DFT results

formula, symmetry, system, theory, remark, work function [eV]
Sr2PbGe2, Cmmm, "(100) surface, 4.0 Å film", rev-vdW-DF2, -, 3.54
YPdAuIn, F-43m, "(110) surface, 7.2 Å film", r2SCAN+SOC, -, 3.81
In2Ir2La (100) surface, "I4/mmm, tetragonal", 4.3 Å film, r²SCAN, -, 3.81
cubic Rb3Bi, Fm-3m, "(110) surface, 15.8 Å film", AM05, doubtful, 1.60
CuNi3Y2 (10-10) surface, "P6_3/mmc, hexagonal", 4.4 Å film, N12, -, 2.88
Au2RhSc (100) surface, "I4/mmm, tetragonal", 9.7 Å film, mTASK, -, 3.79
CuPdHf (110) surface, "P4/mmm, tetragonal", 9.5 Å film, GGA-PBEsol, -, 4.38
La6RhSn2, P-62m, "(10-10) surface, 14.7 Å film", SOGGA, -, 2.45
AlPt2Y (11-20) surface, "R-3m, rhombohedral", 4.3 Å film, r2SCAN+D3(BJ)+SOC, -, 4.26
MnCr2V (110) surface, "F-43m, cubic", 4.0 Å film, GGA-PBEsol, doubtful, 4.68
ZnAgZr4 (110) surface, "P4/mmm, tetragonal", 6.9 Å film, HISS+SOC, -, 4.08
SrInN, P4/nmm, "(100) surface, 9.6 Å film", rMS-RPBEl, -, 2.77
In6Y, -, "film, in (100) orientation,, about 10 Å thick, with Ga for the outermost In", GGA-PBEsol, -, 4.03
FeB-type ZrGe (001) surface, -, 13.4 Å film, TASK, -, 3.17
Pd2HfP2 (11-20) surface, "P-3m1, trigonal", 3.9 Å film, GGA-PBEsol, -, 4.72
MoW2Ta3 (100) surface, "P2/m, monoclinic", 11.2 Å film, optB88-vdW, -, 4.13